Simulation summary

## TiVN2 (R-3m), 1 + 1 superlattice
r2SCAN results
formation energy per atom: -1.59 eV/atom

## Ag2AlGaS4 (P3m1), 2 + 2 superlattice
DD-RSH-CAM results
calculated band gap: 2.27 eV

## VGe2 (I4/mmm)
optPBE-vdW results
formation energy per atom: -0.06 eV/atom

## ScSeF (P4/nmm)
r2SCAN results
V/N: 15.2 Å³/atom